First-principles data

Calculations on RbLiCdSeS (C2221) with DFT-PBEsol yield an E_form of -1.1 eV/atom. With rVV10, we obtain for Sb3GaSeS3Te2 (Cm, no. 8) an E_form of -0.3 eV/atom. With DFT-r2SCAN, we obtain for MoNAs (Cmc21, no. 36) an E_form of -0.1 eV/atom. With DFT (LDA), we obtain for NaInGeF6 (P312, no. 149) (remark: doubtful: it includes the strain energy of another functional's geometry) an E_form of -2.6 eV/atom.